DFT-r2SCAN predicts that a Ga atom (with a share of the trapped electrons; neighbours O at 1.84 and 1.84 Å; H at 1.79 Å; nearest metal Ga at 2.31 Å; 1.44 Å from the defect) at an O vacancy holding one H (charge -1; as H on metal; the missing O was bonded to 2 Ga and 1 Zn; nearest metals Ga at 1.4 Å, Ga at 2.0 Å, Zn at 2.0 Å, Ga at 3.3 Å and Ga at 3.5 Å) in amorphous gallium zinc oxide with an atomic Ga:Zn ratio of 1:1 (remark: such values missed their lab check; a learned potential made the glass; metals trap two of the electrons; includes a lasting rearrangement of the glass; the sign means little, as η is near 1) has a ⁷¹Ga QCC (C_Q) of 32.9 MHz and an EFG asymmetry parameter η of 0.96.

r2SCAN+rVV10 gives a short-circuited Al(111)/wurtzite AlN(0001)/Al(111) capacitor (8 cation planes thick, fcc Al strained to fit the film, abrupt single-domain model, polarized from bottom to top, with one N vacancy in the layer of cation plane 5 from the bottom, one per 58 Å², neutral cell, planes counted from the interface that the polarization points away from) (remark: not checked against measurements; an electrode reconstructed) a ΔE_band relative to EF at cation plane no. 7 (defective − defect-free) of -0.52 eV and a ΔE_band relative to EF at cation plane no. 8 (defective − defect-free) of -0.12 eV.

DFT-HSE06 predicts that Ge on Si's site near the interface of HfO2/SiO2 on Si(001) (0.2 Å into the amorphous HfO2 from interface 2, the first interface of SiO2 with HfO2, at a site bonded to 4 O, Fermi level at the VBM of Si, against Ge and Si) (remark: one site in one model; not checked against measurements) has a defect formation energy in charge state 0 of 3.76 eV.

PBEsol (partly with r2SCAN force constants) + T-matrix and Boltzmann transport predicts that Cu on Si's site in 3C-SiC (space group F-43m) (charge -1, 2 unpaired electrons, no free-carrier scattering, 1e20 defects/cm³, 300 K, relaxation-time approximation) (remark: the same calculation in r2SCAN missed its lab check on dopants that give free carriers; the defect's scattering is probably a little low; leaves out scattering by the defect's spin or reorientation; may not be converged in the phonon mesh; rough, as its electronic state depends on the k-points; sensitive to a small gap between the defect's levels) has a vibrational frequency below which modes carry 50% of the phonon heat flux of 7.6 THz and a mean free path below which phonons carry 50% of the heat of 46 nm.

PBEsol on rescaled r2SCAN geometries predicts that a freestanding (100) thin film (t = 0.22 nm) of TaC (space group Fm-3m) (1 atomic layer, 300 K, current along [011]) (remark: not checked against measurements) has a G_ball/W of 2.37 G₀/nm, a ballistic electrical conductance divided by cross-section area of 0.827 ×10¹⁵ S/m², an area-normalized ballistic conductance relative to bulk of 0.764, a σ/σ_bulk (same constant τ) of 0.384 and a relative contribution of the majority spin channel to the total ballistic conductance of 77 %.

DFT-r2SCAN gives cleavage fracture on (01-12) planes in Sb (space group R-3m) (A7 structure, cut between atomic planes 2.92 Å apart) a rigid decohesion energy at an opening of 1.05 Å of 0.600 J m-2, a rigid decohesion energy at an opening of 1.4 Å of 0.741 J m-2, a rigid decohesion energy at an opening of 1.9 Å of 0.855 J m-2, a rigid decohesion energy at an opening of 2.6 Å of 0.922 J m-2, a rigid decohesion energy at an opening of 3.6 Å of 0.948 J m-2 and a decohesion energy for complete rigid separation of 0.955 J m-2.

HSE06 on r2SCAN+rVV10 geometries predicts that a free-standing (100) film of 6 cation layers cut from cubic (fluorite, Fm-3m) CeO2 (with 1 × (O replaced by 2 F) on each face per 29 Å² cell) (remark: not checked against measurements; the k-mesh can miss a band edge) has a mean electron affinity χ of the two faces, referenced to the bulk conduction band minimum of 5.17 eV.

PBE0-D3(BJ)//ωB97X-D3(BJ) predicts that the gas-phase dissociation Pt(CO)2(py) → Pt(CO)(py) + CO (py: pyridine) (remark: not checked against measurements) has a bond dissociation energy at 0 K of 0.78 eV.

DD-PBE0 + transition-state theory with r2SCAN prefactors gives hydrogen interstitial in a-SnO2 (156-atom sample no. 6) (remark: a learned potential made the glass; the activation energy is too high, to judge by measurements on In-Ga-Zn oxides) a defect diffusivity at 100 °C in charge state +1, as log10(D in cm²/s) of -19.5, a defect diffusivity at 200 °C in charge state +1, as log10(D in cm²/s) of -15.7, a defect diffusivity at 300 °C in charge state +1, as log10(D in cm²/s) of -13.3 and a defect diffusivity at 400 °C in charge state +1, as log10(D in cm²/s) of -11.7.

r2SCAN ΔSCF predicts that Sc on Al's site next to Y on Al's site in wurtzite AlN (space group P63mc) (charge 0, atom: Sc with 5 N at 2.03 to 2.82 Å, part of the defect) (remark: such values missed their lab check, which had only other elements) has a Sc 2p BE shift referenced to the scandium-on-aluminum defect with charge 0 of -0.16 eV, a Sc 2p initial-state CLS vs. Sc_Al (q = 0) of -0.13 eV and a final-state component of the Sc 2p CLS (vs. Sc_Al with q = 0) of -0.03 eV.

DFT-HSE06 gives Ta_Hf–Sr_Hf in monoclinic HfO2 (space group P21/c) (charge 0, spin 1/2, about C1 symmetry, nucleus: Ta with 7 O at 1.86 to 2.23 Å, part of the defect, 3.87 Å from the atom with the most spin) (remark: transition-metal guests' couplings missed their lab check; the PAW potential made test molecules' isotropic parts too large; the isotropic part lacks core polarization; in a test radical the isotropic part was over 25% off the all-electron value) an isotropic hyperfine interaction parameter for tantalum-181 of -0.35 MHz.

rev-vdW-DF2 predicts that *SiHF2 → *SiF2 + *H over Pt(111) (remark: the saddle is mainly another motion than the bond's breaking) has a Si-H bond length in the transition state (breaking bond) of 1.51 Å, a ν_imag of the transition state (magnitude, slab frozen) of 51 1/cm, a net Bader charge of the adsorbate at the transition state of 0.54 e and a ZPE(TS) − ZPE(reactant state) of -0.02 eV.

DD-PBE0 on HSE06 geometries gives Zr_Si–Sn_Si in quartz (SiO2) (space group P3221) (charge +1, spin 1/2, about C1 symmetry, nucleus: Sn with 4 O at 1.90 to 2.01 Å, part of the defect, 2.01 Å from the atom with the most spin) (remark: the isotropic part lacks core polarization) an isotropic ¹¹⁹Sn hyperfine coupling constant A_iso of 436 MHz and an anisotropic part (A∥ − a)/2 of the ¹¹⁹Sn hyperfine interaction of 16.2 MHz.

DFT-r2SCAN gives an H atom (neighbours Ga at 1.53 Å (which has 3 O), Ga at 1.93 Å (3 O); nearest O at 2.62 and 2.74 Å; H at 1.89 Å) at an O vacancy holding two H (charge 0; as two H on metals; the missing O was bonded to 1 In and 2 Ga; nearest metals Ga at 1.6 Å, Ga at 2.1 Å, In at 2.4 Å, Ga at 3.2 Å and Ga at 3.6 Å) in amorphous indium gallium oxide with an atomic In:Ga ratio of 1:5 (remark: such values missed their lab check, which had only other elements; a learned potential made the glass) a C_Q(²H) of 0.101 MHz and an EFG asymmetry parameter η of 0.06.

optB88-vdW//rev-vdW-DF2 gives Si/Ti-terminated Ti5Si3(0001) with adsorbed SiCl3F (remark: the same calculation in rev-vdW-DF2 missed its lab check on binding energies; the program warned about an electronic state) a harmonic-oscillator adsorption free energy at 10 Pa, 200 °C of -1.11 eV, a harmonic-oscillator adsorption free energy at 10 Pa, 300 °C of -0.85 eV and a harmonic-oscillator adsorption free energy at 10 Pa, 400 °C of -0.61 eV.

DFT-r2SCAN predicts that the F-43m AlAs host with silicon incorporated at 3.12% of the aluminum lattice positions (6.8×10²⁰ cm⁻³) (periodic array of neutral dopants, at the undoped r2SCAN lattice, no spin-orbit coupling) (remark: not checked against measurements) has a Fermi level relative to the conduction band minimum of 0.289 eV.

r2SCAN molecular dynamics predicts that the recoil ejection of H2O from the surface of rearranged form of amorphous Al2O3 with OH, then modified (added HF: 5.4 per nm²) (kick along the outward normal to the group H2O as a whole, which has no covalent bonds to the surface and whose O lies 0.96 Å below the highest atom, 1.11 nm² cell at 0 K, one trajectory after a recoil of 1.136 eV) (remark: may be off, as the trajectory didn't conserve energy well; a learned potential made the glass) has an E_kin,⊥(H2O) at t = 155.8 fs of 0.24 eV.

DFT-r2SCAN gives interstitial H (charge -1; with two electrons trapped on metals) in amorphous In-Ga-Zn oxide (In:Ga:Zn = 4:1:1) (remark: not checked against measurements; a learned potential made the glass; without the cell's charged background, about 0.2 eV higher per unit of positive charge; with the core hole its sign may differ; some sites may ionize in a larger cell; some sites aren't minima in HSE06; most sites include a lasting rearrangement of the glass; most sites are probably less stable than at charge +1) an average over 30 defect sites of the mean initial-state O 1s core-level binding-energy shift of non-hydroxyl O atoms within 4 Å of the defect, relative to the same atoms without the defect of -0.02 eV, an initial-state ΔEB(O 1s) (mean for non-hydroxyl O within 4 Å of the defect, referenced to the same atoms in the defect-free cell, lowest of 30 sites) of -0.20 eV and an O 1s core-level shift ΔEB in the initial-state approximation, averaged over O within 4 Å of the defect excluding hydroxyl groups and referenced to those atoms without the defect (highest value among 30 sites) of 0.13 eV.

LAK on r2SCAN geometries predicts that an O atom (neighbours Ga at 1.82 Å (which has 4 O), Zn at 1.87 Å (3 O), Zn at 1.90 Å (4 O); 2.38 Å from the defect) at an O vacancy holding two H (charge 0; as two H on metals; the missing O was bonded to 1 Ga and 3 Zn; nearest metals Zn at 1.7 Å, Zn at 2.0 Å, Ga at 2.3 Å, Zn at 2.9 Å and Ga at 3.2 Å) in amorphous 1:3:2 indium-gallium-zinc oxide (remark: such values missed their lab check; a learned potential made the glass) has a ¹⁷O NMR quadrupolar coupling parameter C_Q of 4.89 MHz and an EFG asymmetry parameter η of 0.54.

r2SCAN+rVV10 predicts that rocksalt SrO with 4 Sr replaced by Be in a supercell of 16 formula units (one quasi-random cell, stress-free) (remark: not checked against measurements) has a formation energy from 0.75 SrO (rock salt) + 0.25 BeO (wurtzite) of 286.9 meV per formula unit.

harmonic transition-state theory on optB88-vdW//rev-vdW-DF2 gives the reaction Ir(acac)(CO)2* → Ir(CH3C(O)CC(CH3)O)(CO)2* + H* on Ir(211) precovered with 4.4 Al per nm² (1.82 nm² cell, acac: acetylacetonate) (remark: the same calculation in rev-vdW-DF2 missed its lab check on clean surfaces' barriers; an adsorbed state may be short-lived; only an estimate, as no saddle converged; may be too fast, as any rise to the separated fragments isn't counted) a log10 k_fwd (s⁻¹) at 200 °C of 8.4, a log10 k_fwd (s⁻¹) at 300 °C of 8.7 and a log10 k_fwd (s⁻¹) at 400 °C of 8.9.

r2SCAN on HSE06 geometries predicts that Mn_i–Ga_Si in Si (charge 0, spin 2, about Cs symmetry, nucleus: Si with 3 Si at 2.34 to 2.39 Å, 1 Ga at 2.45 Å and 1 Mn at 2.77 Å, 2.77 Å from the atom with the most spin) (remark: the isotropic part lacks core polarization) has an isotropic ²⁹Si hyperfine parameter A_iso of -6.62 MHz and an A_dip(²⁹Si) (A∥ = A_iso + 2A_dip) of -1.08 MHz.

r2SCAN ΔSCF on r2SCAN+rVV10 geometries predicts that an N atom (in C12H33HfN4; bonded to 2 C and Hf; N-C 1.45 to 1.46 Å, N-Hf 2.07 Å; one of 2 alike) of reacted Hf(NEtMe)4 (turned into C12H33HfN4 (with H from the slab, on O)) on (111) facet of In2O3 in the bixbyite structure, hydroxylated to 3.4 bridging OH per nm² (coverage 0.56 per nm²) (remark: not checked against measurements; other products may be lower) has a N 1s core-level shift relative to N bonded to 2 C and one Hf in gas-phase Hf(NEtMe)4 of -0.53 eV, an initial-state N 1s binding energy shift with respect to N bound to 2 C and Hf in gaseous TEMAH of 0.23 eV and a N 1s BE shift due to core-hole screening, relative to N coordinated by 2 C and Hf in gas-phase TEMAH of -0.76 eV.

DFT-r2SCAN predicts that the recoil ejection of Br from the surface of initially bare Ge(100), with buckled dimers (p(2×2)), then modified (added Br: 1.6 per nm²) (kick along the outward normal to the Br atom, which has 1 Br-Ge bond to the surface and is outermost, 1.28 nm² cell at 0 K) has a r(Br–Ge) of the bond to the substrate prior to the kick of 2.35 Å and a pre-recoil Bader charge QB of the Br that receives the kick of -0.46 e.